First-principles data

crystal	space group	system	theory	remark	largest spin moment on one atom [μB]
thallium rhenium chloride (Tl2ReCl6)	Fm-3m	(1 1 1) surface plane, 11.2 Å thick film	HISS	not the ground state	2.169